Q: What does PBEsol give for Ag3CuNi2Sn2 [P-4m2] (+1.6% biaxial strain in the (001) plane)?
A: The volume is 15.4 Å³ per atom.